HfAu4 (I4/m)
functional: r2SCAN meta-GGA
lattice constant a: 6.654 Å
lattice constant c: 4.025 Å
density: 18.01 g/cm³
mean distance to the nearest neighbour: 2.855 Å
shortest distance from Hf to its first shell of neighbours: 2.897 Å
longest distance from Hf to its first shell of neighbours: 2.957 Å

RbLiZnS2 (C2/c), +4.5% biaxial strain in the (100) plane, other dimensions held
functional: PBEsol+D3(BJ)
computed smallest direct gap: 2.217 eV

SiNbC2 (I41/amd)
functional: BEEF-vdW
density of states within about 0.2 eV of the Fermi level: 0.416 states/eV per atom

Sb4Se3 (Pnma)
functional: r²SCAN+D3(BJ)
lattice constant a: 9.665 Å
lattice constant b: 8.690 Å
lattice constant c: 10.94 Å
density: 5.234 g/cm³
mean distance to the nearest neighbour: 2.576 Å
shortest distance from Sb to its first shell of neighbours: 2.558 Å

ScMgSi2 (P4/mmm)
functional: MACE-MPA-0 (machine-learned potential)
lowest optical phonon at the zone centre (negative if imaginary): 89.90 cm⁻¹

In4GaAs3Sb2 (R3m), +1.5% biaxial strain in the (11-20) plane, other dimensions held
functional: PET-OMAD-S (machine-learned potential)
remark: without LO-TO splitting
top optical phonon: 210 cm-1

CdZn4Se4Te (Imm2)
functional: TM
computed smallest direct gap: 0.925 eV

GeClBr (Pmn21)
functional: optB88-vdW
computed smallest direct gap: 2.235 eV